Simulation summary

Calculations on ε-Au3In(100) (film 9.4 angstroms in thickness) with DFT-PBEsol yield a DOS within ~0.2 eV of EF of 0.405 states/eV per atom.
Calculations on AlCu(100) in C2/m (film 11.3 angstroms in thickness) with r²SCAN+D3(BJ) (remark: doubtful) yield a DOS within ~0.2 eV of EF of 0.353 states/eV per atom.
Calculations on B4N2AsP in P1 with PET-OMAD-S (machine-learned potential) (remark: doubtful: it includes the strain energy of another functional's geometry) yield a formation energy of -0.28 eV atom⁻¹.
Calculations on a 2D form of GeS2 in P4_2/nmc (1-layer slab) with PBE+D3(BJ) yield a theoretical minimum direct band gap of 1.703 eV.
With HSE06@PBE, we obtain for HgAs2O6(11-20) in P-31m (film 7.4 angstroms in thickness) a conduction band minimum below the vacuum level of 4.77 eV.
With PBE+D3(BJ), we obtain for a 2D form of VSnS4 in P2/m (1-layer slab) a total magnetic moment per atom of 0.13 Bohr magnetons per atom.
With DFT-r2SCAN, we obtain for a 2D form of HfSSe (remark: doubtful) a valence band maximum below the vacuum level of 6.12 eV.
Calculations on a 2D form of Ge4H with DFT (LDA) yield a valence band maximum below the vacuum level of 4.32 eV.